Calculated properties

Formula  Symmetry  Method  Spectral reflectance R(λ) at 450 nm [%]  Spectral reflectance R(λ) at 550 nm [%]  Spectral reflectance R(λ) at 633 nm [%]  Spectral reflectance R(λ) at 650 nm [%]
hexagonal Ti₂Fe₃Al  P6₃/mmc, #194  r2SCAN  54  56  58  59
Ba4Rh3C5  C2/m  r2SCAN  37  39  34  33
SrCaPt2Ga2  P-3m1  r2SCAN  55  55  56  57
orthorhombic Sc₃Co₂Si₇  Cmmm, #65  r2SCAN  51  53  57  56
tetragonal NbRu₂Zn  P4/mmm, #123  r2SCAN  57  56  53  52
tetragonal Sr₂MgCu₃Ge₄  P-4m2, #115  r2SCAN  37  42  58  60
tetragonal NiPtO₄  I4₁md, #109  r²SCAN+U  24  20  29  32
Pd7InGa2  I4/mmm  r2SCAN  54  61  62  62
orthorhombic TiNbIrPt  Pmmm, #47  r2SCAN  57  59  56  56
hexagonal BaAg₂Ga  P6₃/mmc, #194  r2SCAN  45  69  62  62
orthorhombic Mg₅Pd₆Al  Immm, #71  r2SCAN  47  61  71  74
tetragonal CaLa₂Cu  P4/mmm, #123  r2SCAN  52  60  61  61
orthorhombic Sr₃Ga₂SnSi  Imm2, #44  r2SCAN  46  45  41  40
hexagonal BaSrGa₂Ge₂  P6₃/mmc, #194  r2SCAN  43  42  40  39
hexagonal BaInSn  P-6m2, #187  r2SCAN  39  46  47  47
orthorhombic Ti₃Ir₅  Cmmm, #65  r2SCAN  60  59  56  56